First-principles data

ordered InP₀.₅As₀.₅ (R3m, rhombohedral) | DFT (PBEsol) | minimum optical phonon frequency ω_min at the Γ point (imaginary modes negative): 36.29 cm-1